| Crystal | Case | Theory | Remark | Result |
|---|---|---|---|---|
| otherwise H-covered Si(001)-2×1 | reaction Ge2H6(g) → Ge2H5* + H* (dissociative adsorption) at the two atoms of one dimer (bare Si and bare Si), 2.36 nm² cell | transition-state theory on r²SCAN+rVV10 | this method missed its lab check on barriers | log10 k (s⁻¹) for barrier crossing from the adsorbed state, 800 °C 11.3; log10 k (s⁻¹) for barrier crossing from the adsorbed state, 1000 °C 11.5 |
| alpha-cristobalite SiO2 (101) surface, single silanol coverage 4.9 /nm² | reaction O-H* + O-HfCl3* → (O)2HfCl2* + HCl (later ligand exchange; following O-H* + HfCl4 → O-HfCl3* + HCl; the grafted Hf is bonded to one O and one OH of the surface), 1.63 nm² cell | transition-state theory on HSE06-D3(BJ)//r²SCAN+rVV10 | r2SCAN+rVV10 missed its lab check on barriers | log10 of the rate constant in s⁻¹ at 100 °C 5.2; log10 of the rate constant in s⁻¹ at 200 °C 6.9; log10 of the rate constant in s⁻¹ at 300 °C 7.9; log10 of the rate constant in s⁻¹ at 400 °C 8.7 |